First-principles data

1. cubic barium titanate [Pm3̄m], -1.6% [110] uniaxial strain: SevenNet-l3i5 (machine-learned potential) lowest zone-center optical phonon frequency (negative if imaginary) -247.6 cm^-1
2. GeSi₂ [Imm2]: PET-MAD-S 1.6 (machine-learned potential) lowest zone-center optical phonon frequency (negative if imaginary) 109.2 cm^-1
3. ordered AlAs₀.₇₅Sb₀.₂₅ [R3m], (0001) plane strained biaxially by +1%: PET-OMAD-S (machine-learned potential) lowest zone-center optical phonon frequency (negative if imaginary) 48.97 cm^-1
4. rutile TiO2 [P42/mnm]: rigid-ion Morse (force field) lowest zone-center optical phonon frequency (negative if imaginary) 224.9 cm^-1
5. wurtzite Si₀.₅Ge₀.₅, -1.2% [112̄0] uniaxial strain: DFT-LDA lowest zone-center optical phonon frequency (negative if imaginary) 71.68 cm^-1
6. zinc metastannate [R32]: MACE-MPA-0 (machine-learned potential) lowest zone-center optical phonon frequency (negative if imaginary) 85.43 cm^-1
7. Pb2GeSi5 [Cm]: DFT (PBE) lowest zone-center optical phonon frequency (negative if imaginary) 20.05 cm^-1
8. Cu₃Co₅Fe₂ [P3m1]: EAM (force field) lowest zone-center optical phonon frequency (negative if imaginary) 35.75 cm^-1
9. beta-Sn3N4 [P63/m]: DFT (PBEsol) lowest zone-center optical phonon frequency (negative if imaginary) 34.43 cm^-1
10. Sn3GeSi2N8 [Pm]: PET-MAD-S 1.6 (machine-learned potential) lowest zone-center optical phonon frequency (negative if imaginary) 69.61 cm^-1
11. TaNSe [P2₁/c]: SevenNet-0 (machine-learned potential) (remark: doubtful: it relaxed to a cell whose proportions differ from the given one's by over 8%) lowest zone-center optical phonon frequency (negative if imaginary) 32.78 cm^-1
12. PtSi₅C₅Sn [P3m1]: MACE-MPA-0 (machine-learned potential) lowest zone-center optical phonon frequency (negative if imaginary) 56.67 cm^-1
13. VIrTa [Pnma]: PET-OMat-S (machine-learned potential) lowest zone-center optical phonon frequency (negative if imaginary) 50.81 cm^-1
14. In3Sc2N5 [R-3m]: PET-OMAD-S+D3(BJ) (machine-learned potential) lowest zone-center optical phonon frequency (negative if imaginary) 83.34 cm^-1
15. FeMnLa [Imma]: MACE-MPA-0 (machine-learned potential) lowest zone-center optical phonon frequency (negative if imaginary) 58.62 cm^-1
16. Ru₂ThGe₂ [I4/mmm]: PET-OMat-S (machine-learned potential) lowest zone-center optical phonon frequency (negative if imaginary) 81.40 cm^-1
17. GeHfCSn [R3m]: PET-OMAD-S (machine-learned potential) lowest zone-center optical phonon frequency (negative if imaginary) -25.88 cm^-1
18. CdSnSSe [R3m]: r2SCAN meta-GGA lowest zone-center optical phonon frequency (negative if imaginary) 51.07 cm^-1
19. Pb₂GeSiO₈ [P3]: SevenNet-l3i5 (machine-learned potential) lowest zone-center optical phonon frequency (negative if imaginary) -90.14 cm^-1
20. Cu2ScGaO4 [P-3m1]: MACE-MPA-0 (machine-learned potential) lowest zone-center optical phonon frequency (negative if imaginary) 51.15 cm^-1
21. CuAuCs₂O₂ [C2/m]: SevenNet-0 (machine-learned potential) lowest zone-center optical phonon frequency (negative if imaginary) 36.00 cm^-1
22. Rb2Ca2AsSb [P4mm], +1.5% biaxial strain in the (001) plane, other dimensions held: MACE-MPA-0 (machine-learned potential) lowest zone-center optical phonon frequency (negative if imaginary) 45.52 cm^-1
23. HgCdSSe [P3m1]: Stillinger-Weber (force field) lowest zone-center optical phonon frequency (negative if imaginary) 64.85 cm^-1
24. wurtzite cadmium sulfide [P6₃mc]: r2SCAN meta-GGA lowest zone-center optical phonon frequency (negative if imaginary) 42.34 cm^-1